crystal	space group	case	functional	result
rhombohedral As₂BaCu₄	R3̄m	Sn(As), 1 in 8	r2SCAN	electronic DOS in a window of about ±0.4 eV centered on the Fermi energy 0.272 states/eV per atom
monoclinic C₅Si₄Sn	Cm	N(C) (site 2 of 5), 1 in 15	r2SCAN	substitution energy E_sub -0.1 eV